Calculated properties

| Formula | Space group | System | Theory | Remark | Result |
|---|---|---|---|---|---|
| amorphous indium gallium zinc oxide with an atomic ratio of In:Ga:Zn = 10:1:1 | - | In atom (neighbours O at 2.05, 2.09, 2.11, 2.16 and 2.24 Å; nearest metal In at 3.13 Å; 3.68 Å from the defect) at an O vacancy (charge +2; the missing O was bonded to 3 In and 1 Ga; nearest metals Ga at 2.0 Å, In at 2.3 Å, In at 2.4 Å, In at 2.9 Å and In at 3.5 Å) | LAK on r2SCAN geometries | such values missed their lab check, which had only other elements; a learned potential made the glass; includes a lasting rearrangement of the glass | ¹¹⁵In nuclear quadrupole coupling constant (C_Q) 269 MHz; asymmetry ηQ of the quadrupole coupling tensor 0.64 |
| 2H-WS2 | P63/mmc | C on S's site next to C on S's site, 2H polytype, at the measured lattice, charge 0, D3h symmetry | DFT (r2SCAN) | - | bond length r(C–C) in the defect center 1.769 Å; total spin moment m_spin 0 Bohr magnetons |
| rearranged form of amorphous InGaZnO4 with OH, then modified (OH replaced by Cl: 5.2 per nm²) | - | recoil ejection of GaCl from the surface, kick along the outward normal to the group GaCl as a whole with ligands that it shared with its neighbours, which has 3 Ga-O and 1 Cl-In bonds to the surface and whose Ga lies 3.27 Å below the highest atom, 1.16 nm² cell at 0 K | HSE06 on r2SCAN geometries | not checked against measurements; a learned potential made the glass | neutral GaCl removal energy at frozen geometry 8.62 eV |
| 4H-SiC | P63mc | Cl on C's site next to P on Si's site, 4H polytype, charge -1, spin 1/2, on the hexagonal site of C and the quasi-cubic site of Si, about C1 symmetry, nucleus: Si with 4 C at 1.88 to 1.90 Å, 2.67 Å from the atom with the most spin | PBEsol on HSE06 geometries | - | net unpaired spin inside the atomic Voronoi polyhedron 0.058 electrons |
| zircon-type ZrSiO4 | - | La_Zr-H_i associate, charge +1, spin 1/2, about C1 symmetry, nucleus: H with 1 O at 0.99 Å, part of the defect, 5.44 Å from the atom with the most spin | hybrid DFT (HSE06) | this charge is never the stable one | isotropic ¹H HFCC a_iso -0.03 MHz; T(¹H) (A∥ = A_iso + 2T) 0.46 MHz; net unpaired spin inside the atomic Voronoi polyhedron 0.000 electrons |
| bare Ni(111) substrate | - | ordered monolayer of the phosphonic acid C8H19O3P (R-PO(OH)2 → RPO3* + H2, R = octyl), 4.81 × 10¹⁴ molecules/cm², 1 per cell | BEEF-vdW on rev-vdW-DF2 geometries | not checked against measurements; uncertain by about 0.2 μB | change in spin moment of the ferromagnetic slab upon adsorption 0.7 μB per molecule |
| Ag substituting for W in amorphous W50Si20N30 | - | avg. over sites | PBEsol on r2SCAN geometries | not checked against measurements; a learned potential made the glass; the glass settled further at some sites | E_sub with μ_Ag and μ_W set to the bulk elements 2.06 eV |
| zinc-blende GaAs | #216 | Zr_Ga, charge 0, spin 1/2, about D2 symmetry, nucleus: As with 4 Ga at 2.44 to 2.46 Å, 6.2 Å from the atom with the most spin, mean of 4 alike | hybrid DFT (HSE06) | - | eQV_zz/h at the ⁷⁵As nucleus -5.12 MHz; asymmetry of the EFG tensor 0.12; net unpaired spin inside the atomic Voronoi polyhedron 0.003 electrons |
| W | #223 | Mn_W, most stable of the symmetry-inequivalent sites | PBEsol on r2SCAN geometries | not checked against measurements | solution energy of Mn relative to bulk Mn 0.20 eV |
| gas-phase ion-pair formation e⁻ + TaCl4(SMe) → TaCl3(SMe)⁺ + Cl⁻ + e⁻ | - | - | CCSD(T)//ωB97X-D3(BJ) | not checked against measurements | thermochemical onset at 0 K 7.03 eV |
| clean (110) facet of NiAl | - | ordered monolayer of the alkyne C20H38 (R-C≡CH → RCC* + ½ H2, R = octadecyl), 4.33 × 10¹⁴ molecules/cm², 1 per cell | optB88-vdW on rev-vdW-DF2 geometries | this kind of calculation missed its lab check; such changes were mostly too negative; noisy by about 0.05 eV | work function change upon coating -1.32 eV |
| alpha-cristobalite SiO2 (101) surface, single silanol coverage 4.9 /nm² | - | reaction O-Si(OEt)3* + H2O → O-Si(OH)(OEt)2* + EtOH (co-reactant's ligand exchange; following O-H* + Si(OEt)4 → O-Si(OEt)3* + EtOH; the grafted Si is bonded to one O of the surface), 1.63 nm² supercell | transition-state theory on r2SCAN+rVV10 | this method missed its lab check on barriers; a higher saddle may lie on the way | log10 of the surface reaction rate constant in s⁻¹, starting from the adsorbed state, at 300 °C 1.6; log10 of the surface reaction rate constant in s⁻¹, starting from the adsorbed state, at 400 °C 3.0 |
| amorphous indium gallium zinc oxide with an atomic ratio of In:Ga:Zn = 1:3:6 | - | Zn atom (with a share of the trapped electrons; neighbours O at 1.89, 2.04 and 2.14 Å; nearest metal Zn at 2.39 Å; 3.36 Å from the defect) at interstitial H (charge -1; as a hydroxyl; nearest metals Zn at 2.2 Å, Zn at 2.4 Å, Ga at 2.4 Å, Zn at 2.7 Å and Zn at 2.8 Å) | LAK ΔSCF on r2SCAN geometries | not checked against measurements; a learned potential made the glass; metals trap two of the electrons, and in HSE06 such forms are almost never as stable as charge +1; includes a lasting rearrangement of the glass; without the cell's charged background, about 0.2 eV higher per unit of positive charge | Zn 2p core-level shift (CLS) from the mean Zn binding energy in the pristine film -0.10 eV |
| a 3-atom Sn cluster on Si(100)-(2×1), with one H on each dimer atom | - | unreacted with the surface | rev-vdW-DF2 | the same calculation in r2SCAN+rVV10 missed its lab check; rests on an intact structure that is metastable against reacting with the surface; the heaped form may be barely stable, or a saddle | E(heaped or upright) − E(flat-lying) -0.50 eV |
| CdTe | F-43m | Na on Cd's site at the Te core of the 30° Shockley partial, Burgers vector 1/6⟨112⟩, line along ⟨110⟩, glide plane (111), lowest core structure found, one defect per 18.5 Å of line | HSE06 on r2SCAN geometries | the same calculation in r2SCAN missed its lab check in Si; the core shifts or is rebuilt, so it depends on the defects' spacing; includes the potential of a charged line, which depends on the cell | Eb to the dislocation, attraction positive, EF − E_VBM = 57% of Eg, q = +1 at the core and -1 in the bulk 0.59 eV; defect–dislocation interaction energy at defect charge q = -1, with attraction counted as positive 0.03 eV |
| amorphous Ga-Zn oxide (Ga:Zn = 5:1) | - | O atom (bonded to 2 Ga and 1 Zn; 2.99 Å from the defect) at an O vacancy holding one H (charge -1; as H on metal; the missing O was bonded to 3 Ga; nearest metals Ga at 1.9 Å, Ga at 2.0 Å, Ga at 2.5 Å, Ga at 2.9 Å and Zn at 3.0 Å) | DFT (r2SCAN) | not checked against measurements; a learned potential made the glass; metals trap two of the electrons; includes a lasting rearrangement of the glass; without the cell's charged background, about 0.2 eV higher per unit of positive charge; with the core hole its sign may differ | initial-state O 1s core-level binding energy shift relative to the O average in the defect-free film 0.45 eV; initial-state contribution to the O 1s binding energy shift, referenced to the same atom with no defect present -0.03 eV |